DFT results

crystal; symmetry; case; theory; remark; result
MgO; Fm-3m; vacancy of Mg, charge -2, atom: O with 5 Mg at 1.98 to 2.05 Å, 2.2 Å from the defect; r2SCAN ΔSCF; such values missed their lab check; "O 1s BE shift vs. pristine crystal -1.48 eV; initial-state component of the oxygen 1s XPS chemical shift, referenced to the defect-free host -1.57 eV; final-state contribution to the O 1s core-level shift relative to the perfect crystal 0.09 eV"
a-InGaZnO₄ model prepared by cooling at 3 K/ps; -; "O atom (neighbours Ga at 1.88 Å (which has 4 O), Zn at 1.93 Å (4 O), Zn at 2.08 Å (4 O), Zn at 2.11 Å (4 O); 2.5 Å from the defect) at an O vacancy (charge +2; the missing O was bonded to 1 In, 1 Ga and 2 Zn; nearest metals Zn at 2.1 Å, In at 2.2 Å, Zn at 2.3 Å, Ga at 2.6 Å and Ga at 3.6 Å)"; r2SCAN ΔSCF; "not checked against measurements; a learned potential made the glass; includes a lasting rearrangement of the glass; without the cell's charged background, about 0.2 eV higher per unit of positive charge"; core-electron binding energy shift ΔCEBE of O 1s from the O mean in the defect-free film 0.10 eV